TaC/2.5 nm HfO$_2$/0.5 nm SiO$_2$ (O plane: 3 C, 2nd plane: 2 N) / PBE / work of separation 7.83 J/m²
BaSrPdAg (space group F-43m) / r2SCAN+rVV10 / net magnetic moment 0.00 μB per atom
Cl$_6$GaRh (space group Fdd2) / DD-r2SCANH with spin-orbit coupling / excess of the least direct gap over the band gap by DD-r2SCANH 0.01 eV
AcN$_7$P$_2$Si$_2$ (space group Pmn2$_1$) / HSE06 / calculated band gap 5.47 eV